With HSE06, we obtain for GeB₃₉As₃₇Te in P3 a formation energy per atom of -0.07 eV atom⁻¹.
Calculations on Sc2ZrC4 in P4/mmm (spin-orbit: if heavy) with r2SCAN yield a r2SCAN logarithmically averaged phonon energy ħω_log, with the spin-orbit coupling correction if any of 39.1 meV, a defect-free London length λL calculated with r2SCAN, including the spin-orbit correction if any of 51 nm, a coherence length ξ of the defect-free superconductor from r2SCAN, with any correction for spin-orbit interaction of 592 nm, a spread of the SC gap Δ(k) over the FS (r2SCAN, incl. any SOC correction) of 40 % and an electron–phonon coupling constant times mean square phonon energy (r2SCAN, including any spin–orbit correction) of 1141 meV².
Calculations on the sodium palladium carbide Na₃PdC₂ in R3̄m with r2SCAN, for the best-conducting or the mean polarisation yield a lowest plasmon excitation energy (polarization-averaged or polarized along the best-conducting direction) of 1.64 eV.
With HSE06, we obtain for CuNa₂AsS₄ in I4̄ a calculated minimum direct band gap of 2.39 eV.
With Boltzmann equation in PET-MAD, on a structure that the potential relaxed and DFT didn't, we obtain for the cesium gallium oxide CsGaO₂ in Pbca (temperature: 300) a phonon ⟨Γ/ω⟩ at room temperature (MLIP, BTE) of 9.45 %.
With Boltzmann equation in r2SCAN, we obtain for the magnesium mercury telluride Mg₂HgTe₃ in I4̄m2 (temperature: 300) a direction-averaged lattice contribution to the thermal conductivity at room temperature from Boltzmann transport theory at the r2SCAN level of 1.63 W m-1 K-1, a smallest principal value of the lattice thermal conductivity tensor at room temperature from the Boltzmann transport equation with r²SCAN of 0.89 W m-1 K-1, a lattice thermal conductivity anisotropy ratio κ_max/κ_min at room temperature (BTE, r2SCAN) of 2.24, an average phonon linewidth-to-frequency ratio at room temperature from the Boltzmann transport equation with r2SCAN of 3.06 % and a coherence fraction κC/(κP + κC) at room temperature from r2SCAN BTE calculations of 3.86 %.
Calculations on Sn₂Al₇GeSiSb₇ in P3m1 (temperature: 300) with Boltzmann equation in r2SCAN+rVV10 yield an isotropically averaged lattice contribution to the thermal conductivity at room temperature (vdW-corrected r2SCAN) of 35.9 W m-1 K-1, a smallest principal value of the lattice thermal conductivity tensor at room temperature from the Boltzmann transport equation with r²SCAN of 27.27 W m-1 K-1, a lattice thermal conductivity anisotropy ratio κ_max/κ_min at room temperature (BTE, r2SCAN) of 1.48 and an average phonon linewidth-to-frequency ratio at room temperature from the Boltzmann transport equation with r2SCAN of 0.24 %.
Calculations on the copper manganese titanium oxide Cu₂MnTi₂O₈ in Pmn2₁ with HSE06, on the structure from r2SCAN+U, of the electrons alone, at long wavelengths yield a Δn of 0.342 and a refractive index (RI) of 2.334.
With r2SCAN, we obtain for the sodium zinc tin germanide Na₂ZnSn₄Ge in I4̄2d a magnetic moment per atom of 0.00 μB per atom.
With r2SCAN, we obtain for AlBO₃ in C2/m a crystallographic density Dx of 3.79 g cm⁻³, an energy relative to competing phases of 82 meV atom⁻¹ and a cohesive energy per atom of 6.54 eV atom⁻¹.
Calculations on AgNiCoO4 in P21 (temperature: 300) with Boltzmann equation in the hybrid HSE06 (remark: relaxed again into space group Pbcm) yield a mean phonon thermal conductivity at room temperature from Boltzmann transport with the HSE06 hybrid functional of 45.84 W m-1 K-1, a lattice thermal conductivity along the least conductive direction at room temperature (BTE, HSE06) of 10.69 W m-1 K-1, a κph anisotropy ratio (max/min, 300 K, HSE06-BTE) of 6.15, a phonon ⟨Γ/ω⟩ at room temperature (HSE06, BTE) of 1.33 % and a coherence (tunnelling) conductivity normalised to total κL at room temperature (HSE06 + BTE) of 1.03 %.
Calculations on the lithium zinc iodide Li₂ZnI₄ in Fd3̄m with DD-r2SCANH with spin-orbit coupling yield a minimum direct energy gap less the fundamental gap with the dielectric-dependent hybrid DD-r²SCANH of 0.00 eV.